First-principles data

We ran DFT-LDA on ZnSiCS [R3m, No. 160] and found that its DOS near E_F (about ±0.2 eV) is 0.221 states/eV per atom and its average band velocity magnitude at E_F is 3.411 10⁵ m/s.
We ran HSE06 hybrid DFT on the (110) surface plane of ordered Sc0.5In0.5N [P4/mmm, No. 123] (9.1 Å slab) and found that its calculated bandgap is 0.8 eV.
When the (11-20) surface plane of HfNbCN [R3m, No. 160] (9.6 Å slab) is calculated with DFT (PBE), the mean NN distance is 2.151 Å, the film thickness (nucleus to nucleus) is 8.003 Å and the minimum nearest-neighbour distance is 2.084 Å.
When a substitutional Sn impurity at the Sc site in GaScAl2O6 [R3, No. 146] (on 1 of 4 sublattice sites) is calculated with DFT (PBEsol), the a is 5.006 Å, the cell parameter along the c axis is 13.26 Å, the average nearest-neighbor distance at the 6-coordinate dopant site is 2.221 Å and the atomic volume change ΔΩ/Ω_0 is 1.204 %.